perovskite calcium zirconium sulfide (Pnma)
functional: r2SCAN+rVV10
crystal density: 3.43 g cm⁻³
energy relative to competing phases: 19 meV atom⁻¹
atomization energy per atom: 5.54 eV atom⁻¹

sphalerite-type cadmium telluride, start: r²SCAN, carriers: holes
functional: G0W0 from r2SCAN, with spin-orbit coupling where it matters, at 300 K
DOS mass of holes m_dh from G0W0 quasiparticle bands: 0.83 m₀

ullmannite-type IrSbSe
functional: hybrid DFT (HSE06)
minimum vertical separation between the two lowest conduction bands near the CBM (HSE06, up to 5 eV): 0.03 eV
HSE06 limited electron DOS mass: 2.558 m₀

pyrite-type zinc diselenide
functional: DFT (r2SCAN)
EPC constant λ at a p-type doping level of 0.05 holes/atom (r2SCAN): 0.14
Allen–Dynes log-average phonon frequency (0.05 holes/atom, r2SCAN): 14.1 meV
r2SCAN-based critical temperature for superconductivity in anisotropic theory under p-type doping of 0.05 holes per atom: 0.0 K
superconducting T_c at 0.05 holes/atom (r2SCAN): 0.0 K

Ta2Ge (I4/mcm)
functional: r2SCAN+rVV10
width of the spectral range with hyperbolic behavior: 0.00 eV
chroma: 1
CIELAB L*: 77
a* (redness/greenness): -1
colour coordinate b*: 1
smallest principal value of ħω_p: 3.39 eV

monocalcium aluminate (CaAl2O4) (P21/m)
functional: MPB, on r2SCAN with the gap of HSE06
shortest anomalous-dispersion wavelength λ_min of a waveguide: 558 nm

InAlAs2 (R3m)
functional: DFT (r2SCAN)
bulk modulus K: 66 GPa

NaAg3Al2 (P6/mmm)
functional: DFT (r2SCAN)
ω_max(Γ) without LO-TO splitting: 302 cm⁻¹
minimum optical vibrational frequency: 47 cm⁻¹
frequency of Na vibrating in phase with its periodic images: 136.5 cm⁻¹

Ge2Se3 (R-3m)
functional: HSE06+D3
remark: without scattering by electrons; metallic, and in good metals electrons carry most of the heat; the lattice part leaves out scattering by electrons, so may be too high
HSE06 lattice thermal conductivity in the a direction at room temperature from the phonon BTE: 4.39 W m-1 K-1
lattice thermal conductivity κ_b at room temperature from HSE06 BTE calculations: 4.39 W m-1 K-1
lattice thermal conductivity along the c axis at room temperature (BTE, HSE06): 0.95 W m-1 K-1
phonon thermal conductivity in the direction of highest conductivity at room temperature from HSE06 Boltzmann transport calculations: 4.39 W m-1 K-1
average lattice thermal conductivity without isotope scattering at room temperature from the Boltzmann transport equation using HSE06: 3.30 W m-1 K-1

perovskite barium stannate, temperature: 300, mass of: Ba, mass: 40.0
functional: Boltzmann equation in r2SCAN, with Ba's mass set to 40
wave-like tunneling fraction of the lattice thermal conductivity at room temperature from the Boltzmann transport equation in r2SCAN with the mass of one element altered: 2.54 %
four-phonon scattering fraction for heat-carrying modes at room temperature from the Boltzmann transport equation with r2SCAN and an altered atomic mass for one element: 13.8 %
Λ_50 at room temperature (phonon BTE, r2SCAN, mass of one element changed): 22.6 nm
r2SCAN phonon thermal conductivity in the a direction at room temperature from Boltzmann transport theory with one element's mass artificially altered: 11.26 W m-1 K-1
phonon thermal conductivity along the b axis at room temperature from r²SCAN Boltzmann transport calculations with the mass of one atomic species modified: 11.26 W m-1 K-1
c-axis lattice thermal conductivity at room temperature from the Boltzmann transport equation in r2SCAN with the atomic mass of one element altered: 11.26 W m-1 K-1

ZrVC2 (R-3m)
functional: r2SCAN with the coupling to phonons
γ (r2SCAN, with SOC correction if any): 7.77 mJ/(mol K²)

GaSiO3 (P-31m)
functional: hybrid DFT (HSE06)
calculated band-gap energy: 5.2 eV

(100)-oriented Cs4RuO5 surface (C2)
functional: DFT (r2SCAN)
surface energy per unit area: 0.3 J m-2

ScNiB2 (Pnma)
functional: DFT (r2SCAN)
crystal density: 5.05 g cm⁻³
energy relative to competing phases: 34 meV atom⁻¹
atomization energy per atom: 5.96 eV atom⁻¹
electronic density of states at the Fermi level N(E_F): 0.35 per eV per atom

CuIn3P2S2 (P-4m2)
functional: Boltzmann equation in r2SCAN
off-diagonal share of the lattice thermal conductivity at room temperature from r2SCAN Boltzmann transport: 1.14 %
max-to-min anisotropy ratio of the phonon thermal conductivity at room temperature from r²SCAN BTE calculations: 1.32
κ_lat along the lowest-conductivity axis (T = 300 K, BTE, r²SCAN): 6.64 W m-1 K-1
average phonon linewidth-to-frequency ratio at room temperature from the Boltzmann transport equation with r2SCAN: 1.67 %
lattice thermal conductivity (κ_xx + κ_yy + κ_zz)/3 at room temperature in r2SCAN: 8.06 W m-1 K-1

MnFe2Ga3 (Cmmm)
functional: r2SCAN+DMFT at 600 K with a fixed double counting
relative change in ρ at one-tenth of the assumed scattering rate: 5 %
paramagnetic PF (DMFT, 600 K): 0.0 μW/(cm K²)
electronic contribution to the thermal conductivity at 600 K (DMFT): 8.9 W m-1 K-1

NiGeTeO6 (P312), temperature: 300, mass of: Ge, mass: 47.9
functional: Boltzmann equation in r2SCAN+U, with Ge's mass set to 47.9
remark: without scattering by spins
Tr(κ_ph)/3 at room temperature from the phonon Boltzmann equation at the r2SCAN+U level, with one atomic species assigned a different mass: 13.54 W m-1 K-1
κ_L along the highest-κ_L direction with one element's mass modified (BTE, r²SCAN+U, 300 K): 15.10 W m-1 K-1
lattice thermal conductivity along the least conductive direction at room temperature (BTE, r2SCAN+U, atomic mass of one element modified): 10.41 W m-1 K-1
ratio of highest to lowest directional lattice thermal conductivity at room temperature from the Boltzmann transport equation with r2SCAN+U and a modified atomic mass for one element: 1.45
average isotopically pure lattice thermal conductivity at room temperature (BTE, r2SCAN+U, atomic mass of one element modified): 13.85 W m-1 K-1
lattice thermal conductivity along the a axis at room temperature from the Boltzmann transport equation using r²SCAN+U, with the mass of one element altered: 15.10 W m-1 K-1

BaBAsO5 (P3121)
functional: strained cells' stresses (r2SCAN)
AMSET input longitudinal modulus: 143 GPa

(110)-oriented BaOs4Sb12 skutterudite surface
functional: DFT (r2SCAN)
surface energy per unit area: 1.1 J m-2

orthorhombic magnesium tin nitride
functional: AMSET without the carriers' screening of phonons (r2SCAN's bands fitted to HSE06's, with spin-orbit coupling)
relative contribution of polar optical phonons to electron scattering in the pure crystal at room temperature: 63 %
AMSET n-type PF_best/PF_worst at room temperature and the optimal doping for the best axis: 1.0
(S²σ)_max along the best-performing axis (n-type, T = 300 K, AMSET): 4.1 μW/(cm K²)
σ (AMSET, n_e = 10¹⁹ cm⁻³, T = 300 K): 320 S/cm
AMSET-calculated mobility at room temperature for an electron concentration of 10¹⁹ cm⁻³: 200 cm²/(V s)

Cu4ZrTe4 (P-43m)
functional: DFT (r2SCAN)
formation energy from the elements: -0.4 eV atom⁻¹

(10-17)-oriented FeCo5Al4 surface (R-3m)
functional: DFT (r2SCAN)
work function Φ: 4.5 eV

β-cadmium oxalate
functional: Kwant, on bands from HSE06 with spin-orbit coupling
remark: or less
reverse tunneling current at V_R = 0.3 V: -6 log₁₀ of A/cm²

Sb3Te2S (P-3m1)
functional: G0W0 from HSE06 with spin-orbit coupling
E_inv (G0W0, negative for inverted bands): -0.36 eV
energy margin of the topological classification (G0W0): 0.36 eV